First-principles data

According to r2SCAN ΔSCF on r2SCAN+rVV10 geometries, a surface Al atom (bonded to 3 O, and to O of the adsorbate; 0.4 Å above the adsorbate-free surface's top heavy atom) beside reacted CF3COOH (split into C2F3O2 (on Al) and H (on O)) on bare α-Al2O3(0001) (coverage 0.73 per nm²) (remark: its lab check passed, but had no case like this; its calibration, in a metal, may not carry over; other products may be lower) has an Al 2p3/2 binding energy (referenced to the vacuum level of the adsorbate-free surface, calibrated to one measured line) of 78.52 eV.
At the RPBE ΔSCF on r2SCAN+rVV10 geometries level, a surface Al atom (bonded to 6 Ru and 3 Al, and to 2 C and Ru of the adsorbate; 0.1 Å below the adsorbate-free surface's top heavy atom) beside intact adsorbed tricarbonyl(2,3-dimethylbutadiene)ruthenium on pristine RuAl(110) (adsorbed at an areal density of 1.00/nm²) (remark: its lab check passed, but had no case like this; its calibration, in a metal, may not carry over; at best metastable, as a reacted form is lower) shows an Al 2p3/2 core-electron binding energy (CEBE) from EF on a scale anchored to one measured line of 72.43 eV.
At the PBEsol ΔSCF on r2SCAN+rVV10 geometries level, a surface Al atom (bonded to 6 Ni and 4 Al, and to O of the adsorbate; level with the adsorbate-free surface's top heavy atom; one of 2 alike) beside reacted N2O (split into N2 (on Ni) and O (on Al and Ni)) on pristine NiAl(110) (adsorbed at an areal density of 1.08/nm²) (remark: its lab check passed, but had no case like this; its calibration, in a metal, may not carry over; other products may be lower) shows an Al 2p3/2 core-electron binding energy (CEBE) from EF on a scale anchored to one measured line of 72.80 eV.
According to r2SCAN ΔSCF on r2SCAN+rVV10 geometries, a surface Al atom (bonded to 3 N, and to C of the adsorbate; 0.2 Å above the adsorbate-free surface's top heavy atom) beside reacted SiHMe3 (split into C2H7Si (on Al and N) and CH3 (on Al)) on pristine AlN(101̄0) (adsorbed at an areal density of 1.08/nm²) (remark: its lab check passed, but had no case like this; its calibration, in a metal, may not carry over; other products may be lower) has an Al 2p3/2 binding energy (referenced to the vacuum level of the adsorbate-free surface, calibrated to one measured line) of 77.91 eV.